First-principles data

formula & symmetry & theory & wavelength of the dip in R(λ) [nm] & reflectance at the dip [%] \\
\hline
Nb2NiSe5 & Cmcm & r2SCAN+rVV10 & 400 & 29 \\